Simulation summary

- a free-standing (-111) film of 10 cation layers cut from monoclinic (P21/c) HfO2, bare: r²SCAN+rVV10 (remark: not checked against measurements) average bond length in cation layer 1 from the surface (averaged over both surfaces) 2.106 angstrom, average bond length in cation layer 2 from the surface (averaged over both surfaces) 2.125 angstrom, average bond length in cation layer 3 from the surface (averaged over both surfaces) 2.125 angstrom, average bond length in cation layer 4 from the surface (averaged over both surfaces) 2.125 angstrom, average bond length in cation layer 5 from the surface (averaged over both surfaces) 2.125 angstrom
- m-ZrO2 (-111) slab in vacuum (P21/c, 5 cation layers), bare slab, in-plane cell relaxed, areas from the unrelaxed cell: r²SCAN+rVV10 (remark: not checked against measurements) average bond length in cation layer 1 from the surface (averaged over both surfaces) 2.116 angstrom, average bond length in cation layer 2 from the surface (averaged over both surfaces) 2.138 angstrom, average bond length in cation layer 3 from the surface (averaged over both surfaces) 2.137 angstrom
- substrate-free ultrathin film of anatase-type TiO2 (parent space group I41/amd, (101) orientation, 4 cation layers), 2×1 lateral supercell (A = 39 Å²), top and bottom surfaces each carrying 5 H2O: r²SCAN+rVV10 (remark: not checked against measurements) average bond length in cation layer 1 from the surface (averaged over both surfaces) 1.942 angstrom, average bond length in cation layer 2 from the surface (averaged over both surfaces) 1.944 angstrom
- a free-standing (010) film of 5 cation layers cut from polar orthorhombic (Pca21) Hf0.5Zr0.5O2, polar axis c, Hf and Zr in alternate planes, bare: r²SCAN+rVV10 (remark: not checked against measurements) mean cation–anion bond length in cation layer 1 (numbered from the higher-vacuum-level side) 2.055 angstrom, mean cation–anion bond length in cation layer 2 (numbered from the higher-vacuum-level side) 2.154 angstrom, mean cation–anion bond length in cation layer 3 (numbered from the higher-vacuum-level side) 2.145 angstrom, mean cation–anion bond length in cation layer 4 (numbered from the higher-vacuum-level side) 2.138 angstrom, mean cation–anion bond length in cation layer 5 (numbered from the higher-vacuum-level side) 2.080 angstrom
- freestanding GaN thin film with (10-10) orientation and 6 cation layers derived from the wurtzite structure (P63mc), 2×1 lateral supercell (A = 33 Å²), top and bottom surfaces each carrying 3 H2O: r²SCAN+rVV10 (remark: not checked against measurements) average bond length in cation layer 1 from the surface (averaged over both surfaces) 1.916 angstrom, average bond length in cation layer 2 from the surface (averaged over both surfaces) 1.949 angstrom, average bond length in cation layer 3 from the surface (averaged over both surfaces) 1.948 angstrom
- a free-standing (100) film of 2 cation layers cut from body-centred tetragonal (P42/mnm) AlN, indexed on a 5.3 × 5.3 × 3.1 Å cell, bare: r²SCAN+rVV10 (remark: not checked against measurements; the film left that phase as it relaxed, and what it became depends on the search) average bond length in cation layer 1 from the surface (averaged over both surfaces) 1.788 angstrom